First-principles data

PBEsol+D3 gives a neutral Ga vacancy (site 2 of 4) in Ga4Al2P3Sb3 (P3m1) (36-atom cell, from the pure elements) (remark: doubtful: it includes the strain energy of another functional's geometry) an E_form of 1.8 eV.

PBEsol predicts that a neutral Y-on-In antisite (site 1 of 3) in Y2Sc3In3N8 (P-4m2) (32-atom cell, from the pure elements) has an E_form of -4.2 eV.

r2SCAN+SOC gives a neutral V_Cd center (next to 1 S and 3 Se) in Cd2Hg2SSe3 (Pm, No. 6) (32-atom cell, chemical potentials of the pure elements) (remark: doubtful: it includes the strain energy of another functional's geometry) an E_form of 3.5 eV.

PBEsol predicts that a neutral Va_O center (site 7 of 10) in tantalum niobium vanadium oxide TaNbV2O10 (P1, No. 1) (28-atom cell, chemical potentials of the pure elements) (remark: doubtful: it relaxed to a cell whose proportions differ from the given one's by over 8%) has an E_form of 1.8 eV.

LDA gives a neutral V_Sb center (site 1 of 3) in In4AsSb3 (Pm, No. 6) (32-atom cell, chemical potentials of the pure elements) (remark: doubtful: it includes the strain energy of another functional's geometry) an E_form of 2.6 eV.

PET-OMat-S (machine-learned potential) gives a neutral vanadium-on-Te antisite defect in VPt2Se4Te2 (C2/m, No. 12) (27-atom cell, chemical potentials of the pure elements) (remark: doubtful: it includes the strain energy of another functional's geometry) an E_form of 1.4 eV.

MACE-MPA-0+D3(BJ) (machine-learned potential) gives a neutral Te_S center (site 2 of 3) in Mo2S3Te (P-3m1, No. 164) (36-atom cell, chemical potentials of the pure elements) an E_form of 1.3 eV.

PET-OMat-S (machine-learned potential) predicts that a neutral Ar interstitial in BaZnGa2Al (I-4m2) (25-atom cell, from the pure elements) has an E_form of 4.3 eV.

SevenNet-l3i5 (machine-learned potential) gives a neutral N_i center in titanium silicide Ti3Si2 (P4/mbm, No. 127) (titanium-rich, 30 atoms/cell) an E_form of -2.9 eV.

r2SCAN+D3(BJ) gives a neutral V_Ag center in rubidium lithium silver bromide RbLiAg2Br4 (I222, No. 23) (32-atom cell, chemical potentials of the pure elements) (remark: doubtful: it includes the strain energy of another functional's geometry) an E_form of 0.9 eV.

r2SCAN gives a neutral V_Sb center in francium manganese antimonide FrMnSb (P4/nmm, No. 129) (24-atom cell, chemical potentials of the pure elements) an E_form of 3.6 eV.

PBEsol gives a neutral Mn_Ru center (next to 12 Mn, 1 Nb and 3 Ru) in NbMn8Ru3 intermetallic (P3m1, No. 156) (36-atom cell, chemical potentials of the pure elements) an E_form of 0.2 eV.